Q: What does r²SCAN on HSE06 geometries give for La replacing Al complexed with Cl replacing O in alpha-Al₂O₃ [R3̄c] (charge 0, spin 1/2, about C1 symmetry, nucleus: O with 4 Al at 1.80 to 1.99 Å, 3.34 Å from the atom with the most spin) (remark: this charge is never the stable one)?
A: The ¹⁷O quadrupole coupling constant is 3.23 MHz and the ∫(ρ↑ − ρ↓) dV over the atom's Voronoi cell is 0.093 electrons.

Task: estimate the r²SCAN on HSE06 geometries result for Y replacing Ge complexed with Al replacing Ge in alpha-quartz GeO₂ (charge -1, spin 1/2, about C1 symmetry, nucleus: O with 1 Al at 1.72 Å and 1 Ge at 1.72 Å, 2.63 Å from the atom with the most spin).
Answer: ¹⁷O quadrupole coupling constant -5.97 MHz and ∫(ρ↑ − ρ↓) dV over the atom's Voronoi cell 0.050 electrons

Q: What does r²SCAN on HSE06 geometries give for B on Mg's site next to Ga on Mg's site in MgO [Fm-3m] (charge +1, spin 1/2, about Cs symmetry, nucleus: O with 1 Ga at 1.96 Å and 4 Mg at 1.99 to 2.12 Å, 2.76 Å from the atom with the most spin, mean of 2 alike) (remark: this charge is never the stable one)?
A: The ¹⁷O quadrupole coupling constant is -3.74 MHz and the ∫(ρ↑ − ρ↓) dV over the atom's Voronoi cell is 0.042 electrons.

Q: What does r²SCAN on HSE06 geometries give for Mn replacing Zr in baddeleyite (ZrO₂) (charge -1, spin 2, about C1 symmetry, nucleus: O with 1 Mn at 1.93 Å and 2 Zr at 2.06 Å, 1.93 Å from the atom with the most spin)?
A: The ¹⁷O quadrupole coupling constant is -2.79 MHz and the ∫(ρ↑ − ρ↓) dV over the atom's Voronoi cell is -0.006 electrons.

Q: What does r²SCAN on HSE06 geometries give for Ta replacing Hf complexed with La replacing Hf in ferroelectric orthorhombic HfO₂ (charge -1, spin 1/2, about C1 symmetry, nucleus: O with 1 Ta at 1.94 Å, 1 Hf at 2.05 Å and 1 La at 2.41 Å, 1.94 Å from the atom with the most spin) (remark: the electron may be partly the host's own)?
A: The ¹⁷O quadrupole coupling constant is -1.38 MHz and the ∫(ρ↑ − ρ↓) dV over the atom's Voronoi cell is 0.036 electrons.

Task: estimate the r²SCAN on HSE06 geometries result for Co replacing Ti in rutile (TiO₂) (charge 0, spin 1/2, about C1 symmetry, nucleus: O with 3 Ti at 1.92 to 2.01 Å, 4.05 Å from the atom with the most spin) (remark: a lower, rearranged state exists; the sign means little, as η is near 1).
Answer: ¹⁷O quadrupole coupling constant 1.34 MHz

Task: estimate the r²SCAN on HSE06 geometries result for Bi on Y's site in cubic Y2O3 [Ia-3] (charge -1, spin 1/2, on the Y site with 6 O at a mean 2.28 Å, about C3 symmetry, nucleus: O with 4 Y at 2.25 to 2.33 Å, 4.44 Å from the atom with the most spin, mean of 3 alike) (remark: this charge is never the stable one).
Answer: ¹⁷O quadrupole coupling constant -0.87 MHz and ∫(ρ↑ − ρ↓) dV over the atom's Voronoi cell 0.002 electrons

Task: estimate the r²SCAN on HSE06 geometries result for Ir at an interstitial site in low quartz (SiO₂) (charge 0, spin 1/2, about C1 symmetry, nucleus: O with 2 Si at 1.61 to 1.62 Å, 3.37 Å from the atom with the most spin).
Answer: ¹⁷O quadrupole coupling constant -5.25 MHz and ∫(ρ↑ − ρ↓) dV over the atom's Voronoi cell 0.011 electrons